Calculated properties

| crystal | system | theory | remark | energetically favored charge state with the Fermi level at the top of the valence band of amorphous Si3N4 [e] | stable charge state at the CBM of amorphous Si3N4 [e] |
|---|---|---|---|---|---|
| O vacancy near the interface, SiO2 on Si3N4 | 0.2 Å into the amorphous Si3N4 from interface 1, at a site bonded to 2 Si | HSE | one site in one model; shallow levels aren't counted; the carrier is trapped on other atoms nearby | 0.00 | -1 |